## ruthenium (space group P63/mmc), periodically ordered alloy containing 1 Y_Ru per 16 Ru lattice sites, neutral Ru15Y cell of symmetry P-6m2, in tension along [0001], other stresses relaxed
r²SCAN results
remark: run without spin, though a magnetic state lies lower at the highest stress
true tensile stress σ at ε = 15%: 28.4 GPa
true tensile stress σ at ε = 17.5%: 28.4 GPa
true tensile stress σ at ε = 20%: 27.6 GPa

## dimolybdenum carbide (space group Pbcn), ζ-Fe2N-type structure, axes a < c < b, in tension along [001], other stresses relaxed
GGA-PBEsol results
true tensile stress σ at ε = 1%: 3.96 GPa
true tensile stress σ at ε = 2.5%: 9.57 GPa
true tensile stress σ at ε = 5%: 18.0 GPa
true tensile stress σ at ε = 7.5%: 25.1 GPa
true tensile stress σ at ε = 10%: 30.7 GPa
true tensile stress σ at ε = 12.5%: 34.7 GPa

## CuI (space group F-43m), in tension along [100], other stresses relaxed
GGA-PBEsol results
true tensile stress σ at ε = 15%: 5.05 GPa
true tensile stress σ at ε = 17.5%: 6.00 GPa
true tensile stress σ at ε = 20%: 6.94 GPa
true tensile stress σ at ε = 22.5%: 7.90 GPa
true tensile stress σ at ε = 25%: 8.82 GPa
true tensile stress σ at ε = 27.5%: 9.71 GPa

## disilicon dinitride oxide (space group Cmc21), sinoite structure, axes c < b < a, in tension along [010], other stresses relaxed
GGA-PBEsol results
true tensile stress σ at ε = 15%: 32.2 GPa
true tensile stress σ at ε = 17.5%: 36.6 GPa
true tensile stress σ at ε = 20%: 40.5 GPa
true tensile stress σ at ε = 22.5%: 43.7 GPa
true tensile stress σ at ε = 25%: 46.5 GPa
true tensile stress σ at ε = 27.5%: 48.5 GPa